Within r²SCAN+rVV10 with HSE06 band edges, a film of trigonal Ta₂C(0001) on tetragonal AgLaOS(001) (remark: this method failed a lab check: a barrier's change between two metals on one substrate) is found to have a Schottky barrier to the conduction band of 1.25 eV and a Schottky barrier to the valence band of 1.14 eV.
Within HSE06 + spin-orbit coupling, the Si₀.₇₈₁₂₅Ge₀.₁₂₅Sn₀.₀₉₃₇₅/Si₀.₇₁₈₇₅Ge₀.₁₈₇₅Sn₀.₀₉₃₇₅ interface grown on Si₀.₈₇₅Sn₀.₁₂₅(001) is found to have a conduction-band edge of Si₀.₇₁₈₇₅Ge₀.₁₈₇₅Sn₀.₀₉₃₇₅ above that of Si₀.₇₈₁₂₅Ge₀.₁₂₅Sn₀.₀₉₃₇₅ of 0.0449 eV, a valence-band edge of Si₀.₇₈₁₂₅Ge₀.₁₂₅Sn₀.₀₉₃₇₅ above that of Si₀.₇₁₈₇₅Ge₀.₁₈₇₅Sn₀.₀₉₃₇₅ of -0.0482 eV, a theoretical band gap of Si₀.₇₈₁₂₅Ge₀.₁₂₅Sn₀.₀₉₃₇₅ of 0.821 eV and a theoretical band gap of Si₀.₇₁₈₇₅Ge₀.₁₈₇₅Sn₀.₀₉₃₇₅ of 0.817 eV.
Within r²SCAN+rVV10, a film of monoclinic V₂Se₉(110) on cubic CoAl₂O₄(100) is found to have a work of separation W_sep of 1.29 J/m2, a shortest film–substrate distance of 1.90 Å and an interfacial dipole shift of -0.308 eV.
Within HSE06, ordered Ge₀.₁₂₅Si₀.₈₇₅ (#160) is found to have a theoretical direct gap E_g^dir of 1.99 eV and a theoretical SOC-corrected band gap of 1.04 eV.
In(101) deposited on Li-terminated LiAlO₂(101) was studied in r²SCAN+rVV10, where its interfacial distance equals 1.89 Å.
Within r²SCAN+rVV10, F-43m AlSb(110) on Pnma SrY2O4(001) is found to have a work of separation W_sep of 0.899 J/m2, a shortest film–substrate distance of 1.77 Å and an interfacial dipole shift of 1.60 eV.
Within r²SCAN+rVV10 with HSE06 band edges, Ccce AuSn4(010) on Pa-3 RuTe2(100) (remark: this method failed a lab check: a barrier's change between two metals on one substrate) is found to have a Schottky barrier to the conduction band of -0.135 eV and a Schottky barrier to the valence band of 0.836 eV.
a film of cubic Pt(111) on tetragonal Na₄OI₂(001) was studied in r²SCAN+rVV10 (remark: this method failed a lab check: work of separation), where its work of separation W_sep equals 0.722 J/m2.